Computed values

Compound  Space group  Case  Functional  Remark  Result
amorphous In3GaZn2O8 capped with amorphous HfO2  -  Hf atom (bonded to 6 O at 2.00 to 2.23 Å; 0.1 Å into the amorphous HfO2 from the interface) in a stack  HSE06 ΔSCF  atoms' shifts narrowly missed their lab check; one small model of the interface; the frozen core made Hf's shifts 21% too large in test molecules  ΔEB(Hf 4f) referenced to the average line position inside the a-HfO2 layer -0.14 eV
monoclinic HfO2(001)/amorphous SiO2 stack  -  Hf atom (bonded to 6 O at 2.02 to 2.32 Å and 1 Hf at 3.73 Å; 2.1 Å from the defect's centre; 1.4 Å into the monoclinic HfO2 from the interface) at an O vacancy (charge 0; 1.8 Å into the monoclinic HfO2 from the interface) in a stack  HSE06 ΔSCF  atoms' shifts narrowly missed their lab check; one small model of the interface; the frozen core made Hf's shifts 21% too large in test molecules  Hf 4f chemical shift relative to the same atom in the absence of the defect -0.63 eV
baddeleyite-type HfO2  -  carbon-carbon pair (C_{O}–C_{O}), charge +2, on the O site with 3 Hf at 2.04 to 2.14 Å, atom: Hf with 5 O at 2.03 to 2.12 Å and 2 C at 2.34 to 2.35 Å, 2.3 Å from the defect  r²SCAN ΔSCF  such values missed their lab check, which had only other elements; the frozen core may make Hf's shifts 10 to 20% too large  Hf 4f BE shift vs. pristine crystal 0.53 eV; initial-state contribution to the Hf 4f core-level shift relative to the perfect crystal 0.62 eV; final-state relaxation contribution to the Hf 4f BE shift from the perfect-lattice value -0.09 eV
monoclinic HfZrO4  Pc, monoclinic  vacancy-fluorine pair (V_{Hf}–F_{O}), polar orthorhombic phase, Hf and Zr in alternate (001) planes, charge -3, on the O site with 2 Hf at 2.04 to 2.13 Å and 1 Zr at 2.17 Å, atom: Hf with 6 O at 2.03 to 2.22 Å and 1 F at 2.14 Å, 2.1 Å from the defect  r²SCAN ΔSCF  such values missed their lab check, which had only other elements; the frozen core may make Hf's shifts 10 to 20% too large  Hf 4f BE shift vs. pristine crystal -0.15 eV; initial-state contribution to the Hf 4f core-level shift relative to the perfect crystal -0.17 eV; final-state relaxation contribution to the Hf 4f BE shift from the perfect-lattice value 0.02 eV
amorphous Al2O3 capped with amorphous HfO2  -  Hf atom (bonded to 6 O at 1.92 to 2.23 Å; 3.0 Å from the defect's centre; 5.9 Å into the amorphous HfO2 from the interface) at interstitial H (charge +1; 4.7 Å into the amorphous HfO2 from the interface) in a stack  PBEsol ΔSCF on HSE06 geometries  atoms' shifts narrowly missed their lab check; one small model of the interface; the frozen core made Hf's shifts 21% too large in test molecules  ΔBE(Hf 4f) vs. the interior mean of defect-free amorphous HfO2 -0.15 eV; Hf 4f core-level shift in the initial-state approximation, relative to the average for atoms inside the amorphous HfO2 in the absence of the defect -0.23 eV; ΔBE(Hf 4f), final-state component, w.r.t. avg. BE inside defect-free a-HfO2 0.08 eV
monoclinic HfO2(010) between TiN(001) electrodes with 3.7 more O per nm²  -  Hf atom (bonded to 1 N at 1.99 Å and 5 O at 2.04 to 2.36 Å; bonded to the added N; 3.0 Å into the monoclinic HfO2(010) from the electrode's outer plane) at interstitial N (1.7 Å into the monoclinic HfO2(010) from the electrode's outer plane) in a stack  LAK ΔSCF on r²SCAN geometries  atoms' shifts narrowly missed their lab check; one small model of the interface; includes a wider rearrangement of the stack; the shift's zero is unsure by a few tenths of an eV; the frozen core made Hf's shifts 21% too large in test molecules  Hf 4f binding energy minus its mean over atoms 3 to 5.5 Å from the metal in monoclinic HfO2(010) without the defect -0.88 eV
amorphous InGaZnO4 capped with amorphous HfO2  -  Hf atom (bonded to 7 O at 2.08 to 2.30 Å; 0.1 Å into the amorphous HfO2 from the interface) in a stack  PBEsol ΔSCF on HSE06 geometries  atoms' shifts narrowly missed their lab check; one small model of the interface; the frozen core made Hf's shifts 21% too large in test molecules  ΔEB(Hf 4f) referenced to the average line position inside the a-HfO2 layer -0.02 eV; initial-state (IS) term of the Hf 4f core-level shift (CLS) with the mean line inside the amorphous HfO2 taken as zero -0.02 eV; Hf 4f final-state shift vs. the mean BE inside the a-HfO2 layer 0.00 eV
orthorhombic Hf0.5Zr0.5O2(100) on amorphous SiO2  -  Hf atom (bonded to 7 O at 2.04 to 2.23 Å; 6.2 Å from the defect's centre; 4.0 Å into the orthorhombic Hf0.5Zr0.5O2 from the interface) at interstitial H (charge +1; 2.2 Å into the orthorhombic Hf0.5Zr0.5O2 from the interface) in a stack  r²SCAN ΔSCF on HSE06 geometries  atoms' shifts narrowly missed their lab check; one small model of the interface; the alloy is an ordered stand-in; the frozen core made Hf's shifts 21% too large in test molecules  core-level Hf 4f binding-energy shift (relative to the mean line inside the orthorhombic Hf0.5Zr0.5O2 without the defect) 0.04 eV